When Na2TeBr6 (space group R-3) is calculated with DFT (r2SCAN), the hole mass in the heaviest direction is 8.22 mₑ, the holes' distance to the next band at their edge is 0.64 eV, the electrons' least distance to the next band, among the states near their edge is 0.04 eV, the holes' least distance to the next band, among the states near their edge is 0.37 eV, the distance from the electrons' edge to the other spin's is 0.00 eV and the distance from the holes' edge to the other spin's is 0.00 eV. We ran VASP (PBEsol with hybrid band edges) on zinc-doped CuGaS2 containing 40 mol% CuAlS2, with a dopant concentration of 10^17.2 cm⁻³, grown at 850 °C with anion and copper shares of 1 and 1 respectively and found that its log10 of the compensating charge per cm³ is 18.97 and its supersaturation is -0.979 eV. When Ni6Sn2GeSi (space group Pmm2) is calculated with DFT (PBEsol), the density is 8.52 g/cm³ and the states at Fermi level is 0.49 per eV per atom. We ran DFT (r2SCAN) on CuGaCl4 (space group P-42c) and found that its density is 1.41 g/cm³, its energy above competing phases is 42 meV/atom and its cohesive energy is 3.06 eV/atom. When K2NiF4-type Rb2ZnF4 (space group I4/mmm) is calculated with DFT (r2SCAN), the density is 4.44 g/cm³, the energy above competing phases is -12 meV/atom and the cohesive energy is 3.78 eV/atom. When Cs2CdBr6 (space group P21/c) is calculated with r²SCAN+rVV10, the volume is 37.4 Å³ per atom. When the (0001) surface of NaC6 (space group R-3m) (another cut) is calculated with r²SCAN+rVV10, the surface energy is 0.39 J/m². We ran DFT (r2SCAN) on TaV2B6 (space group P6/mmm) and found that its density is 7.75 g/cm³, its energy above competing phases is 37 meV/atom, its cohesive energy is 6.78 eV/atom and its states at Fermi level is 0.42 per eV per atom.